Task: estimate the rev-vdW-DF2 result for the CH3C(CH2)CH3/Rh(111) adsorption system (remark: this method missed its lab check).
Answer: E_ads (negative if bound) -1.29 eV and E_f (vs. CH4(g), H2(g)) 2.00 eV